r2SCAN-D4/SMD//B3LYP-D4 gives the aqueous oxidation of the Si-Si bond of Si(OH)3-SiH2F (a cluster model of silicon) by HO2⁻ (3 further explicit waters, etchant at 1 mol/L, multistep oxidation) (remark: this method missed its lab check; the change with temperature is unreliable) a per-bond log10 TST rate (rate in s⁻¹) for 1 M etchant at T = 80 °C of 12.0.

DFT (r2SCAN) predicts that an O atom (bonded to 2 In and 2 Ga at 1.94 to 2.29 Å) in a-In–Ga–Zn–O with cation ratio In:Ga:Zn = 3:2:1 (defect-free, melt-quenched sample 5) (remark: such values missed their lab check; a learned potential made the glass) has a ¹⁷O quadrupole coupling constant (C_Q) of -2.22 MHz and a ηQ of 0.55.

harmonic transition-state theory on RPBE//rev-vdW-DF2 predicts that the reaction MoO2Cl2* → MoO2Cl* + Cl* on Mo(321) precovered with 5.4 Al per nm² (1.11 nm² cell) (remark: may be too fast, as any rise to the separated fragments isn't counted) has a log10 of the reactive uptake coefficient per gas-surface collision at T = 300 °C of 0.0.

harmonic transition-state theory on RPBE//rev-vdW-DF2 predicts that the reaction chd* → cyclo[CH2CHCHCHCHCH]* + H* on Ru(0001) precovered with 1.3 cod per nm² (1.59 nm² cell, chd: 1,3-cyclohexadiene, cod: 1,5-cyclooctadiene) (remark: an adsorbed state may be short-lived; may be too fast, as any rise to the separated fragments isn't counted) has a decadic logarithm of the forward rate coefficient in s⁻¹ at 200 °C of 12.8, a decadic logarithm of the forward rate coefficient in s⁻¹ at 300 °C of 12.9 and a decadic logarithm of the forward rate coefficient in s⁻¹ at 400 °C of 12.9.

HSE06 (relaxed in HSE06) gives H interstitial in amorphous In-Y-O (In:Y = 5:1) (remark: a learned potential made the glass; not checked against measurements; leaves out levels buried in the valence band; some of its traps are shallow in r2SCAN, and may ionise in a larger cell) a SD of the filled KS defect eigenvalue over sites, q = -1, OH plus trapped electron pair of 0.26 eV.

ωB97M-V//r2SCAN+rVV10 gives the ligand transfer F* + AlCl(CH3)2 → Cl* + AlF(CH3)2, which hands Cl to a top Al atom (originally bonded to 5 F; already with 2 Cl in place of as many F) on α-AlF3(01-12), five-coordinated site (in-plane supercell area: 1.92 nm2) (remark: r2SCAN+rVV10 missed its lab check on barriers; a higher saddle may lie on the way; a lower path may exist; other bonds change too; the barrier may be largely the molecule's release from another site) an energy barrier from the adsorbed state of 1.80 eV, a transition state energy with respect to the separated reactants of -0.39 eV and a reverse activation energy from the adsorbed products of 0.60 eV.

DFT (r2SCAN) gives an unsaturated bond on a Ga atom bonded to three N atoms, close to the interface of SiO2 on the polar faces of GaN (0.7 Å into the GaN from interface 1, the Ga face, (0001), of GaN against SiO2, total charge 0, reaction: Ga• + NH3 → Ga-NH2 + H) (remark: one path at one site in one model; the released atom ends up bonded, not free; only one step of a longer route, starting from an intermediate; only H's modes are counted, with one too many at the saddle; not checked against measurements) a zero-point vibrational energy (ZPVE) correction to the forward barrier height, with H of -0.191 eV, a ZPE(TS) − ZPE(initial state), D isotope of -0.135 eV, a ΔZPE‡_rev (H) of -0.057 eV, a ZPE(transition state) − ZPE(final state) for deuterium of -0.040 eV, a ZPE correction to ΔE_rxn with ordinary hydrogen (protium) of -0.134 eV and a ZPE(final state) − ZPE(initial state), D isotope of -0.095 eV.

RPBE ΔSCF on r2SCAN+rVV10 geometries gives an Al atom (bonded to 3 N, and to O of the surface) of intact adsorbed Al(NMe2)3 on Ir(111)-(2×2) with 0.25 ML of O in fcc sites (at a coverage of 0.98/nm²) (remark: its lab check passed, but had no case like this; its calibration, in a metal, may not carry over) an Al 2p3/2 BE (vs. EF, one-point calibration to experiment) of 73.25 eV.

hybrid DFT (HSE06) predicts that a near-interface interstitial O atom in the HfO2-on-GaN(0001) stack (3.5 Å from interface 1 into the amorphous HfO2, Ga-polar (0001) GaN/HfO2, 3 Hf + 1 O neighbours in charge state 0, 4 Hf in charge state -2) (remark: one site in one model) has a M_tot (spin) for charge state -2 of 0.00 Bohr magnetons, a d(O–Hf), shortest bond of the O atom, q = -2 of 2.002 Å and an IAO-based partial atomic charge on O at total charge -2 of -0.75 e.

DFT (r2SCAN) predicts that interstitial V in amorphous Si3N4 (defect charge +1, energetically preferred site of each cell, arithmetic mean over cells) (remark: a learned potential made the glass; the guest binds to a flaw of the glass in some cells) has a Bader charge of V of 1.40 e and a total magnetic moment of 2 Bohr magnetons.

hybrid DFT (HSE06) predicts that a Ge–Ca defect pair (Ge(Al)–Ca(Al)) in wurtzite aluminum nitride (charge -1, spin 1/2, about C1 symmetry, nucleus: Al with 4 N at 1.88 to 1.90 Å, 5.15 Å from the atom with the most spin) (remark: this charge is never the stable one; the isotropic part lacks core polarization) has an isotropic ²⁷Al HFCC of 14.6 MHz and a ²⁷Al anisotropic hyperfine constant b (A∥ = a + 2b) of 0.54 MHz.

transition-state theory on RPBE with r2SCAN+rVV10's prefactor predicts that a single adatom of Co on Ta(110) with one quarter of its top-layer sites taken by Pd (remark: not checked against measurements; functionals disagree on its spin; the added element's arrangement is assumed; the prefactor is assumed, and may be tenfold off) has a rate per path of the adatom exchange mechanism with a surface-layer atom at 25 °C of 0.034 s⁻¹, a rate per path of the adatom exchange mechanism with a surface-layer atom at 100 °C of 23 s⁻¹, a rate per path of the adatom exchange mechanism with a surface-layer atom at 250 °C of 37000 s⁻¹ and a rate per path of the adatom exchange mechanism with a surface-layer atom at 400 °C of 2.2e+06 s⁻¹.